Calculated properties

crystal & space group & case & method & remark & surface formation energy [J/m²] \\
\hline
Zn$_{2}$La$_{4}$O & I4/mmm & (001)-oriented surface, 21.8 Å film & DFT (r2SCAN) & - & 0.77 \\
Ti$_{5}$Ge & Cmmm & (100)-oriented surface, 3.9 Å film & DFT (r2SCAN) & - & 1.76 \\
Sn$_{3}$Pb$_{3}$SeTe$_{5}$ & P2/m & (110)-oriented surface, 3.9 Å film & DFT-PBEsol & - & 0.52 \\
ScAuZnAl & F-43m & (110) surface, 4.5 Å film & r²SCAN+D3(BJ)-ATM+SOC & - & 1.38 \\
NiTaP & Pnma & (010)-oriented surface, 3.6 Å film & PET-MAD-S 1.6 (machine-learned potential) & - & 2.15 \\
clinopyroxene FeNaGe$_{2}$O$_{6}$ & - & (001)-oriented surface, 5.3 Å film & MACE-MPA-0 (machine-learned potential) & not the ground state & 1.00 \\
Al$_{2}$IrRu$_{3}$Ta$_{2}$ & P4mm & (110)-oriented surface, 6.5 Å film & hybrid DFT (HSE06) & doubtful: it includes the strain energy of another functional's geometry & 2.40 \\
FeNi6 & R-3 & (10-11) surface, 8.2 Å film & MACE-MPA-0 (machine-learned potential) & - & 2.69 \\
K2UO4 & I4/mmm & (001) surface, 19.8 Å film & LDA+U & doubtful: it includes the strain energy of another functional's geometry & 0.26 \\
TiPt & Pnma & (001) surface, 10.9 Å film & EAM (force field) & - & 1.93 \\
Ni$_{6}$Pt & R-3m & (11-20)-oriented surface, 6.4 Å film & PET-OMat-S (machine-learned potential) & - & 2.25 \\
In$_{2}$Pd & Fddd & (100)-oriented surface, 8.2 Å film & DFT-PBEsol & - & 0.88 \\
TaAuAg & P4/nmm & (110) surface, 8.1 Å film & r²SCAN+SOC & doubtful: it includes the strain energy of another functional's geometry & 1.79 \\
Rb$_{2}$UO$_{4}$ (rubidium uranate) & I4/mmm & (100)-oriented surface, 4.3 Å film & DFT-PBEsol & - & 0.52 \\
HgCuO$_{2}$ & C2/m & (010)-oriented surface, 7.5 Å film & hybrid DFT (HSE06) & doubtful: it includes the strain energy of another functional's geometry & 1.58 \\
NbTi$_{2}$Ge$_{6}$ & C222 & (001)-oriented surface, 13.5 Å film & DFT-PBEsol & - & 1.81 \\